compound	symmetry	system	theory	remark	result
amorphous multicomponent oxide with In, Ga and Zn cations in a mole ratio of 1:3:2	-	O atom (neighbours Ga at 1.92 Å (which has 4 O), In at 2.17 Å (5 O), In at 2.22 Å (6 O), In at 2.47 Å (6 O)), pristine, quenched model 1, 1 eV broadening, energies calibrated against the measured ZnO peak	r2SCAN with half a core hole	such values missed their lab check; a learned potential made the glass	O K-edge XANES onset energy at σ = 0.25 Mb 531.75 eV; E_centroid (O K-edge XAS, 528–548 eV) 538.55 eV; O K-edge NEXAFS peak position (1st of 4) 533.6 eV; O K-edge NEXAFS peak energy (2nd peak out of 4) 537.6 eV; O K-edge absorption peak energy (3rd of 4 peaks) 539.4 eV; X-ray absorption peak energy E_p (O K edge, 4th of 4 peaks) 541.3 eV
hexagonal lanthanum(III) oxide	No. 164	Si hopping between interstitial positions, path: the lowest for long-range travel within one plane, charge 0	r2SCAN meta-GGA	a rival form or path lies close; not checked against measurements	activation volume for migration (positive when the barrier increases with pressure) 2.6 Å3; slope of migration energy vs. tensile biaxial strain in the (001) plane 46 meV/%; smallest signed change in migration barrier per unit tensile strain over all orientations, uniaxial stress along [100] -21 meV/%; maximum strain derivative of the migration barrier over orientations, uniaxial stress along [100] (tensile strain positive) 67 meV/%
LiTaO3 (lithium tantalate)	No. 161	LiNbO3 prototype, [2-1-13] tensile loading, all other stresses zero	RPBE	-	true stress at 1% tensile strain 1.84 GPa; true stress at 2.5% tensile strain 4.21 GPa; true stress at 3.8% tensile strain 5.75 GPa; true stress at 4.4% tensile strain 6.34 GPa; true stress at 5% tensile strain 6.74 GPa; true stress at 6.2% tensile strain 7.12 GPa
first transition state in the aqueous cleavage of the Si-O bond of Si(OSiH3)(CH3)2-OSiH3 (a cluster model of a low-k organosilicate) by HF	-	3 further explicit waters, etchant at 1 mol/L, associative path; at this point: Si-F forms and 2 H transfers	B3LYP-D4/C-PCM	-	interatomic distance r(Si-O) for the bond to the departing group 1.711 Å; modulus of the imaginary frequency ω_i 522 cm^-1; d(Si–F) of the forming bond 1.889 Å; angle between the forming bond and the leaving-group bond 84 °
rutile stannic oxide	No. 136	Sn vacancy, charge -2, spin 1, about Ci symmetry, nucleus: O with 3 Sn at 2.07 to 2.08 Å, 2.63 Å from the atom with the most spin, mean of 2 alike	r2SCAN on HSE06 geometries	this charge is never the stable one	nuclear quadrupole coupling constant of ¹⁷O 5.28 MHz; local spin population from Voronoi analysis 0.079 electrons
Rh (metallic rhodium)	No. 225	free-standing (100) slab, 0.76 nm thick,, 4 atomic layers thick, top surface covered by an ordered nitrogen overlayer at 6.9 atoms nm⁻², T = 300 K, current ∥ [011]	RPBE on rescaled r2SCAN geometries	not checked against measurements	ballistic electrical conductance per unit width with a rigid -0.2 eV shift of the Fermi level 13.3 G₀/nm; ballistic electrical conductance per unit width with a rigid -0.1 eV shift of the Fermi level 14.1 G₀/nm; ballistic electrical conductance per unit width with a rigid +0.1 eV shift of the Fermi level 11.6 G₀/nm; ballistic electrical conductance per unit width with a rigid +0.2 eV shift of the Fermi level 12.4 G₀/nm
one K atom on free-standing monolayer 1T-ZrS2 with one S vacancy in the upper face	-	where it lands from below	r2SCAN+rVV10	-	K Bader charge 0.90 e; nearest-neighbour K–S distance 3.08 Å
clean (-111) face of HfO2 in the monoclinic phase	-	C atom (bonded to 3 H and Ga; C-Ga 1.96 Å) of intact adsorbed GaMe3, surface concentration Γ = 0.76 nm⁻²	PBEsol ΔSCF on r2SCAN+rVV10 geometries	its lab check passed, but had no case like this	C 1s XPS binding energy referred to the vacuum level of the surface before adsorption and calibrated to a single measured peak 288.46 eV
TaSi2	P6222	slip by 1/3[11-20] on (0001), between atomic planes 2.19 Å apart	RPBE on r2SCAN geometries	not checked against measurements	γ_us (normal relaxation only) 1964 mJ/m²
amorphous Al2O3 with 7.2 OH/nm²	-	reaction O-H* + Ta(NMe2)5 → O-Ta(NMe2)4* + HNMe2 (Ta(NMe2)5 = pentakis(dimethylamido)tantalum), 1.11 nm² supercell, gas pressure 10 Pa	transition-state theory on ωB97M-V//r2SCAN+rVV10	r2SCAN+rVV10 missed its lab check on sticking probabilities; crowded by its periodic images; includes a rearrangement of the surface; one patch of a glass that a learned potential made; other bonds change too; the slab has a lower form	Arrhenius E_a of the reaction from the adsorbed state at 250 °C 0.46 eV; log10(k/s⁻¹) from the adsorbed state at 250 °C 10.7
AlN	P63mc	wurtzite structure, in tension along [10-10], other stresses relaxed	r2SCAN meta-GGA	-	strain perpendicular to both the pulling direction and [-12-10] at 15% axial extension -5.2 %; strain perpendicular to both the pulling direction and [-12-10] at 15.6% axial extension -6.7 %
CH2NH on the Si-terminated PtSi(011) surface (axes b < a < c)	-	-	RPBE//rev-vdW-DF2	the same calculation in rev-vdW-DF2 missed its lab check	binding energy to the surface (negative if bound) -1.48 eV; formation energy E_f with respect to gaseous CH4, NH3 and H2 0.98 eV